formula, space group, case, functional, theoretical band gap [eV]
O3PbPt, Cmcm, -, HSE06 hybrid DFT, 1.42
Co3Mo3Nb, P-6m2, "-2.25% uniaxial deformation along [11-20], cell otherwise fixed", HSEsol, 0.00
Ba2I3Br, P-3m1, -, GLLB-SC, 5.32
CGe3Sn4, P3m1, [0001]–[1-100] shear strain: +5.4%, DFT (PBEsol), 0.00
MgZrPdZn, F-43m, -, WC, 0.00
AuHg5, P2_1/m, -, GAM, 0.00
Cs2S3Si, C2/m, under uniaxial strain of +2% in the [100] direction, HSE06 hybrid DFT, 4.05
Br5Cs2HfI, I4mm, ε_biax = +1% in the (110) plane, LAK, 3.30